Simulation summary

When CaPd$_2$Sr (Fm-3m) is calculated with r2SCAN, the plasma frequency is 3.92 eV, the rms Fermi velocity is 6.36 ×10⁵ m/s and the resistivity times mean free path is 23.1 ×10⁻¹⁶ Ω m².
We ran r2SCAN on AgBiZrS4 (Imma) and found that its elastic constant (C11) is 99.2 GPa, its elastic constant (C12) is 38.3 GPa, its elastic constant (C13) is 46.7 GPa, its elastic constant (C22) is 89.2 GPa, its elastic constant (C23) is 59.4 GPa and its elastic constant (C33) is 93.7 GPa.